Calculated properties

reaction ScCp2Cl* + H* → ScCp2* + HCl* on Al/Sc-terminated Al3Sc(111) precovered with 10.3 H per nm², simulation cell of 2.03 nm² in the surface plane by harmonic transition-state theory on r2SCAN+rVV10//rev-vdW-DF2 (remark: the same calculation in rev-vdW-DF2 missed its lab check on clean surfaces' barriers; the saddle has no imaginary mode on a rigid slab; may be too fast, as any rise to the separated fragments isn't counted) -> log10 k_fwd (s⁻¹ per site, unit coverages) at 200 °C -9.0, log10 k_fwd (s⁻¹ per site, unit coverages) at 300 °C -5.1, log10 k_fwd (s⁻¹ per site, unit coverages) at 400 °C -2.5
bare C54-TiSi2(001), surface Si atom (bonded to Si and 4 Ti, and to Ta of the adsorbate; level with the adsorbate-free surface's top heavy atom) beside intact adsorbed Ta(NtBu)(NEt2)3, coverage 0.64 per nm² by PBEsol ΔSCF on r2SCAN+rVV10 geometries (remark: its lab check passed, but had no case like this; the thin slab distorts; the surface is metastable, as it has a lower form; partly dissociated, with a bond stretched by over 18%; at best metastable, as a reacted form is lower; a bond of the surface opens) -> binding energy of the Si 2p3/2 photoemission line (zero at the Fermi level, calibrated using one measured line) 99.17 eV, binding energy offset of the silicon 2p3/2 photoemission peak from the substrate's own peak 0.01 eV
molybdenite (moly disulfide) (P63/mmc, hexagonal), point defect Ti_{Mo} by HSE06 hybrid DFT (remark: less sure for a partly filled d or f shell; this method missed its lab check) -> Ec − ε(-/2-) 0.53 eV
amorphous mixed oxide of indium, gallium and zinc in the atomic proportions 3:2:1, In atom (bonded to 5 O at 2.08 to 2.24 Å), sample 6, generated by quenching, no defect introduced by r2SCAN with semicore states (remark: such values missed their lab check, which had only other elements; a learned potential made the glass) -> ¹¹⁵In NQCC (C_Q) -126 MHz
(111) facet of In2O3 in the bixbyite structure, hydroxylated to 3.4 bridging OH per nm², Mo atom (in F5Mo; bonded to 5 F, and to O of the surface) of reacted MoF6 (split into F5MoO (with O from the slab, on In) and F (on In)), coverage 0.56 × 10¹⁴ cm⁻² by r2SCAN on r2SCAN+rVV10 geometries (remark: other products may be lower) -> Bader atomic charge q(Mo) in the electronic ground state 3.03 e
GeO2 on Ge(001), Ge atom (bonded to 3 Ge at 2.49 to 2.50 Å; 3.9 Å from the defect's centre; 0.6 Å into the Ge from the interface) at interstitial H (charge -1; 2.6 Å into the amorphous GeO2 from the interface) in a stack by r2SCAN ΔSCF on HSE06 geometries (remark: atoms' shifts narrowly missed their lab check; one small model of the interface; atoms move off their sites; the H stays a proton, with its electrons on the stack's own atoms) -> Ge 2p BE shift vs. the same atom without the defect -1.65 eV
distorted, bare (100) slab of cubic TaN, C atom (bonded to 3 H and Pt, and to Ta of the surface) of intact adsorbed Pt(MeCp)Me3, coverage 0.65 × 10¹⁴ cm⁻² by RPBE ΔSCF on r2SCAN+rVV10 geometries (remark: its lab check passed, but had no case like this; the thin slab distorts; the surface is metastable, as it has a lower form; partly dissociated, with a bond stretched by over 18%; the slab is probably too thin, so it may be 0.4 eV off) -> binding energy of the C 1s photoemission line (zero at the Fermi level, calibrated using one measured line) 284.04 eV
adsorbed Al(CH3)2 on the Al-terminated γ-phase TiAl(110) slab with a preadsorbed F coverage of 17.5 nm⁻², simulation cell of 1.37 nm² in the surface plane by RPBE//rev-vdW-DF2 (remark: the same calculation in rev-vdW-DF2 missed its lab check on clean surfaces; the surface itself rearranges; the layer has a lower arrangement that the search missed; the search may have missed a lower arrangement of the layer; may include a further rebuilding of the surface) -> E_form (ref. Al(s), CH4(g), H2(g)) 0.31 eV
quartz (silicon(IV) oxide) (P3221, trigonal), (H_{i} + Sn_{Si}) complex, net magnetization 0 μB (q = +1), 1 μB (q = 0) by r2SCAN meta-GGA (remark: this method missed its lab check) -> ε(+/0) − Ev 3.32 eV, Ec − ε(+/0) 3.28 eV
Ga substituting for Al near the a-Al2O3/a-In3GaZn2O8 interface, distance to interface 1 = 0.5 Å, in a-Al2O3, O coordination number 4 by r2SCAN meta-GGA (remark: one site in one model; shallow levels aren't counted) -> q for E_VBM ≤ EF ≤ E_CBM in a-In3GaZn2O8 0.00 e
HCOOH adsorbed on Mo(110) precovered with 2.3 (Cp) per nm², 1.75 nm² cell by rev-vdW-DF2 (remark: this method missed its lab check on clean surfaces; the clean surface's cell may differ in width) -> adsorption energy difference from the bare surface (positive if weaker) 0.02 eV
amorphous In-Ga mixed oxide with a molar In-to-Ga ratio of 1:1, O atom (bonded to 3 In and 1 Ga at 1.90 to 2.29 Å), sample 8, generated by quenching, no defect introduced by LAK on r2SCAN geometries (remark: such values missed their lab check; a learned potential made the glass) -> C_Q (e²qQ/h) of ¹⁷O 2.17 MHz
orthorhombic (Pca2_1) HfO2(001) ferroelectric capacitor with W(110) electrodes at zero bias, 8 cation planes thick, bcc W strained to fit the film, abrupt single-domain model, polarization counted from cubic fluorite, with 1/2 O added for each outermost cation at its top interface, at the top electrode by RPBE on r2SCAN+rVV10 geometries (remark: the same calculation in r2SCAN+rVV10 missed its lab check; includes any change in the interface's bonding) -> change in electron Schottky barrier height on polarization reversal (P away from minus toward the electrode) -0.14 eV
CpH* on RuAl(110) (Al/Ru termination) by detailed balance with unit sticking on RPBE//rev-vdW-DF2 (remark: the same calculation in rev-vdW-DF2 missed its lab check on binding energies) -> log10 of the desorption rate constant in s⁻¹ at 200 °C 9.7, log10 of the desorption rate constant in s⁻¹ at 300 °C 11.1, log10 of the desorption rate constant in s⁻¹ at 400 °C 12.0
amorphous In-Zn mixed oxide with a molar In-to-Zn ratio of 2:1, Zn atom (bonded to 4 O; 2.59 Å from the defect) at interstitial H (charge -1; as a hydroxyl; nearest metals Zn at 2.5 Å, Zn at 2.6 Å, Zn at 2.6 Å, In at 2.7 Å and In at 2.8 Å) by r2SCAN meta-GGA (remark: such values missed their lab check; a learned potential made the glass; it may ionize in a larger cell; metals trap two of the electrons, and in HSE06 such forms are almost never as stable as charge +1) -> ⁶⁷Zn NMR quadrupolar coupling parameter C_Q 34.5 MHz, EFG tensor asymmetry 0.59
adsorbed Sb cluster of size n = 3 on Rh(111), energetically best arrangement flat on the substrate by DFT (PBEsol) -> closest Sb···Sb contact within the cluster 3.39 angstrom, minimum distance to surface Rh atoms 2.54 angstrom, sum of the Bader charges of the cluster atoms 1.27 e, cluster net spin magnetic moment from Hirshfeld analysis 0.0 μB, cluster/support interaction energy with the isolated cluster kept at its adsorbed geometry (positive for attraction) 12.40 eV
amorphous In-Zn mixed oxide with a molar In-to-Zn ratio of 1:3, In atom (bonded to 6 O; 3.81 Å from the defect) at an O vacancy (charge 0; the missing O was bonded to 1 In and 3 Zn; nearest metals Zn at 1.6 Å, Zn at 1.8 Å, Zn at 1.8 Å, In at 2.6 Å and Zn at 3.1 Å) by r2SCAN meta-GGA (remark: not checked against measurements; a learned potential made the glass; with the core hole its sign may differ) -> initial-state contribution to the In 1s binding energy shift from the average over In atoms in the defect-free film -0.04 eV, In 1s binding energy shift in the initial-state approximation, relative to the same atom without the defect -0.05 eV
breaking of the Si-N bond by HF2⁻(aq) in SiN_x modeled as the cluster SiF3-NHSiH3, associative pathway, 2 additional explicit waters, etchant concentration 1 mol/L by DLPNO-CCSD(T)/CBS//B3LYP-D4 plus ωB97M-V/SMD solvation (remark: this method missed its lab check) -> relative Gibbs energy of the pre-reactive complex (25 °C, separated reactants as zero) 23.3 kJ mol⁻¹, first transition-state free energy with respect to infinitely separated reactants (silicon–fluorine bond formation and hydrogen transfer, 25 °C) 24.7 kJ mol⁻¹, relative Gibbs energy of intermediate 1 (adduct, 25 °C, separated reactants = 0) -18.6 kJ mol⁻¹, second-intermediate free energy referenced to the free reactants (adduct, 25 °C) 2.8 kJ mol⁻¹, ΔG(separated reactants → adduct IM3) at 25 °C -49.1 kJ mol⁻¹, G(TS4) − G(separated reactants) for Si-N cleavage at 25 °C -23.4 kJ mol⁻¹
Si2N2O (Cmc21), C on N's site next to a vacancy of O, in its lowest form at each charge by r2SCAN meta-GGA (remark: not checked against measurements) -> minimum principal component of the elastic dipole tensor, charge state +1, Fermi level at the valence band maximum (positive for expansion) -1.1 eV, elastic dipole P_mid (intermediate eigenvalue, positive for outward expansion of the crystal), charge +1, EF = VBM 9.9 eV, highest elastic dipole principal value for the defect with charge +1, Fermi level at the top of the valence band (expansion positive) 11.9 eV
(0001)-oriented wurtzite Al0.67Sc0.33N between shorted (110)-oriented molybdenum electrodes, 8 cation planes thick, ordered alloy with zigzag chains of the rarer cation, bcc Mo strained to fit the film, abrupt single-domain model, with 1/3 N removed and 1/3 O added for each outermost cation at its top interface by RPBE on r2SCAN+rVV10 geometries (remark: not checked against measurements) -> change in mean electron barrier of both interfaces on polarization reversal (Pup − P_down) -0.29 eV, energy of the up-polarized state relative to the down-polarized state -0.19 J m⁻²
Ta(110) (clean surface), ordered monolayer of the thiol C11H24S (R-SH → RS* + ½ H2, R = undecyl), 4.35 molecules/nm², 1 per cell by optB88-vdW on rev-vdW-DF2 geometries (remark: this kind of calculation missed its lab check; such changes were mostly too negative; noisy by about 0.05 eV) -> work-function modification Δϕ due to the coating -2.32 eV
breakup of surface-bound CCHCHCHC into adsorbed CHCHCHC and a C adatom on the (111) face of iridium already carrying 3.9 nitrogen atoms per square nanometer, simulation cell of 1.03 nm² in the surface plane by r2SCAN+rVV10//rev-vdW-DF2 (remark: not checked against measurements) -> surface reaction energy ΔE, each adsorbate in its own cell 1.08 eV
hafnium(IV) silicate (I41/amd, tetragonal), point defect Au_{Hf} by HSE06 hybrid DFT -> minimum Au–O interatomic distance in charge state -3 2.27 angstrom, Au off-site displacement, q = -3 0.01 angstrom
aqueous cleavage of the Si-Si bond of Si(NH2)3-SiH3 (a cluster model of silicon-rich nitride) by F⁻, associative pathway, 3 additional explicit waters, etchant concentration 1 mol/L by PBE0-D3(BJ)/SMD//B3LYP-D4 (remark: this method missed its lab check) -> activation free energy at 25 °C (largest rise from the reactants or any earlier minimum) 61.3 kJ mol⁻¹, lg(k/s⁻¹) per bond from Eyring theory at 25 °C and c(etchant) = 1 mol/L 2.0